Computed values

rock-salt CaTe (Fm-3m), neutral Cu interstitial, 32-atom cell, Te-rich | MACE-MPA-0 (machine-learned potential) | E_form: 1.1 eV
Si2CO6 (C2, #5), neutral missing Si atom, 36-atom cell, μi = μi(pure element) | PET-OMat-S (machine-learned potential) | E_form: 14.2 eV
ZrTaC2 (R-3m, #166), neutral missing Zr atom, 28-atom cell, μi = μi(pure element) | PET-OMAD-S (machine-learned potential) | E_form: 6.7 eV
ordered Sc0.5Ga0.5N (R-3m, #166), neutral N-on-Ga antisite defect, 28-atom cell, μi = μi(pure element) | PET-OMat-S (machine-learned potential) | E_form: 4.7 eV
SnGeSi10 (P1, #1), neutral H interstitial, 24-atom cell, μi = μi(pure element) | GGA-PBE | E_form: 1.2 eV
HfZrTi2O8 (P2, #3), neutral Zr-on-Ti antisite defect (site 2 of 2), 24-atom cell, μi = μi(pure element) | WC (remark: doubtful: it includes the strain energy of another functional's geometry) | E_form: -1.0 eV
TaWSi2C4 (P3m1, #156), neutral Cu interstitial, 32-atom cell, μi = μi(pure element) | revPBE (remark: doubtful: it includes the strain energy of another functional's geometry) | E_form: 2.4 eV
lithium-intercalated graphite (LiC6), neutral missing C atom, (0001) biaxial strain ε = -3%, 42-atom cell, C-rich limit | PW91 (remark: doubtful: it includes the strain energy of another functional's geometry) | E_form: 4.4 eV
ScTaFe3Pt3 (P-4m2, #115), neutral missing Fe atom (next to 4 Fe, 4 Pt and 4 Ta), -1% biaxial (001) strain, 32-atom supercell, elemental reference states | GGA-PBE | E_form: 1.6 eV
ordered Ge1.5Si1.5N4 (Imm2, #44), neutral missing N atom (site 2 of 4), 28-atom cell, μi = μi(pure element) | revPBE (remark: doubtful: it includes the strain energy of another functional's geometry) | E_form: 2.4 eV
rock-salt columbium carbide (Fm-3m, #225), neutral missing Nb atom, carbon-rich, 54 atoms/cell | GGA-PBE (remark: doubtful) | E_form: 3.0 eV
ordered Sn0.25Ge0.125Si0.625 (R3m, #160), neutral Sn-on-Ge antisite defect, 32-atom cell, μi = μi(pure element) | GGA-PBE (remark: doubtful: it includes the strain energy of another functional's geometry) | E_form: 0.5 eV
ordered Mg0.75Zn0.25S (Cmmm, #65), neutral missing Mg atom (site 2 of 2), 32-atom cell, μi = μi(pure element) | GGA-PBE (remark: doubtful: it includes the strain energy of another functional's geometry) | E_form: 5.2 eV
TaNbO5 (Pm), neutral O vacancy (site 3 of 5), 28-atom cell, from the pure elements | SevenNet-l3i5 (machine-learned potential) | E_form: 5.1 eV
ordered InAs0.8Sb0.2 (Cm, #8), neutral In-on-As antisite defect (site 1 of 4), 30-atom cell, μi = μi(pure element) | WC (remark: doubtful: it includes the strain energy of another functional's geometry) | E_form: 2.0 eV
Rb2K3Ba3 (Pmma), neutral Rb vacancy (14-fold site), 32-atom cell, from the pure elements | PBE+D3 (remark: doubtful: it includes the strain energy of another functional's geometry) | E_form: 0.3 eV
W2Mo2S7Se (Pm), neutral S-on-Mo antisite (next to 6 S), 24-atom cell, from the pure elements | PBE+D3(BJ) | E_form: 5.8 eV
PbCl2-type calcium difluoride, neutral O interstitial, calcium-rich, 24 atoms/cell | r²SCAN | E_form: 3.2 eV
BaTiO3 (Pm), neutral Ba vacancy, 30-atom cell, from the pure elements | MACE-MPA-0 (machine-learned potential) | E_form: 8.2 eV
Ag5HgSbO6 (P-31c), neutral Sb-on-Ag antisite (3-fold site), 26-atom cell, from the pure elements | r²SCAN | E_form: 0.0 eV
tantalum disulphide, neutral S-on-Ta antisite defect in a sheet, sulfur-rich, 36 atoms/cell | GGA-PBE (remark: doubtful: it includes the strain energy of another functional's geometry) | E_form: 1.3 eV
Ti4Pt3NiSi8 (Pm, #6), neutral missing Si atom (next to 4 Pt and 2 Ti), 32-atom cell, μi = μi(pure element) | r²SCAN (remark: doubtful: it includes the strain energy of another functional's geometry) | E_form: 1.2 eV
GaAlP2 (P-4m2), neutral P vacancy, 32-atom cell, from the pure elements | revPBE+D3(BJ) (remark: doubtful: it includes the strain energy of another functional's geometry) | E_form: 4.2 eV
SnGe2Si3N8 (Pm, #6), neutral missing N atom (site 5 of 8), 28-atom cell, μi = μi(pure element) | GGA-PBEsol (remark: doubtful) | E_form: 2.8 eV